{"compound": "rhombohedral BiLuBa2O6", "space_group": "R-3", "method": "r2SCAN", "5p orbital population per Ba atom (occupied states)": 5.9, "occupied Ba 5p band center relative to the valence band maximum [eV]": -10.61, "5d orbital population per Lu atom (occupied states)": 1.4, "occupied Lu 5d band center relative to the valence band maximum [eV]": -2.35, "4f orbital population per Lu atom (occupied states)": 14, "occupied Lu 4f band center relative to the valence band maximum [eV]": -1.50}
{"compound": "monoclinic SnCe2Cs3S6", "space_group": "C2/m", "method": "r²SCAN+rVV10", "5p orbital population per Cs atom (occupied states)": 6.0, "occupied Cs 5p band centre relative to EF [eV]": -9.00, "5d orbital population per Ce atom (occupied states)": 2.0, "4f orbital population per Ce atom (occupied states)": 1.1, "occupied Ce 4f band centre relative to EF [eV]": -0.79, "5s orbital population per Sn atom (occupied states)": 1.9}
{"compound": "tetragonal In3PdMg4", "space_group": "P4/mmm", "method": "r2SCAN", "4d orbital population per Pd atom (occupied states)": 9.7, "occupied Pd 4d band centre relative to EF [eV]": -3.32, "5s orbital population per In atom (occupied states)": 1.4, "occupied In 5s band centre relative to EF [eV]": -5.48, "5p orbital population per In atom (occupied states)": 2.8, "occupied In 5p band centre relative to EF [eV]": -3.04}
{"compound": "C16H8O8Th", "space_group": "C2/c", "method": "r²SCAN+rVV10", "2p orbital population per C atom (occupied states)": 2.6, "occupied C 2p band center relative to the valence band maximum [eV]": -4.33, "2p orbital population per O atom (occupied states)": 4.6, "occupied O 2p band center relative to the valence band maximum [eV]": -2.98}
{"compound": "hexagonal SnRuHf", "space_group": "P-62m", "method": "r2SCAN", "5p orbital population per Sn atom (occupied states)": 2.8, "occupied Sn 5p band centre relative to EF [eV]": -3.57}
{"compound": "hexagonal NiMnGe", "method": "r2SCAN", "3d orbital population per Mn atom (occupied states)": 5.6, "occupied Mn 3d band centre relative to EF [eV]": -3.24, "3d orbital population per Ni atom (occupied states)": 8.9, "occupied Ni 3d band centre relative to EF [eV]": -2.38, "4s orbital population per Ge atom (occupied states)": 1.5, "occupied Ge 4s band centre relative to EF [eV]": -9.91}
{"compound": "Ti4W2Ge5", "space_group": "Ibam", "method": "r2SCAN", "3d orbital population per Ti atom (occupied states)": 3.0, "occupied Ti 3d band centre relative to EF [eV]": -2.01, "5d orbital population per W atom (occupied states)": 5.2, "occupied W 5d band centre relative to EF [eV]": -3.30, "4s orbital population per Ge atom (occupied states)": 1.3, "occupied Ge 4s band centre relative to EF [eV]": -9.62}
{"compound": "rhombohedral Al7Zn2La3", "space_group": "R-3m", "method": "r2SCAN", "5d orbital population per La atom (occupied states)": 2.5, "occupied La 5d band centre relative to EF [eV]": -2.20, "4f orbital population per La atom (occupied states)": 0.2, "occupied La 4f band centre relative to EF [eV]": -1.53, "3d orbital population per Zn atom (occupied states)": 9.9, "occupied Zn 3d band centre relative to EF [eV]": -8.03}